DFT results

Compound  Symmetry  Method  Remark  Calculated band gap [eV]
Ca2RhH5  I4mm  HSE06  -  1.4
Rb3Dy3TeS8  R-3m  r2SCAN+rVV10  4f levels left out  2.1
UNpIr6  P4/mmm  r2SCAN  -  0.0
Th(SeO3)2  P21/c  r2SCAN  -  4.5
NaTaO2  P6_3/mmc  HSE06  -  2.4
Mg2SnI6  C2/m  r2SCAN+rVV10  -  2.7
C16H16CoN2O4  P-1  HSE06  -  2.9
V3Te4  C2/m  HSE06  -  0.0